When an In atom (with a share of the trapped electrons; neighbours O at 2.16, 2.19, 2.19, 2.25 and 2.55 Å; nearest metal Zn at 2.63 Å; 2.0 Å from the defect) at an O vacancy (charge 0; the missing O was bonded to 1 In, 1 Ga and 2 Zn; nearest metals Zn at 1.8 Å, Ga at 1.9 Å, In at 2.0 Å, Zn at 2.5 Å and Zn at 3.7 Å) in amorphous InGaZnO4 quenched at 270 K/ps is calculated with HSE06 ΔSCF on r2SCAN geometries (remark: not checked against measurements; a learned potential made the glass), the core-level In 3d binding-energy shift (relative to its element's mean in the defect-free film) is -0.42 eV.
We ran HSE06 ΔSCF on r2SCAN geometries on a metal with a share of the trapped electrons at an O vacancy (charge 0) in non-crystalline In2O3 (remark: not checked against measurements; a learned potential made the glass; most sites may ionize in a larger cell; some sites aren't minima in HSE06; some sites include a lasting rearrangement of the glass) and found that its core-level In 3d binding-energy shift (relative to its element's mean in the defect-free film, mean over the 6 sites where it's bonded to 5 O) is -0.25 eV.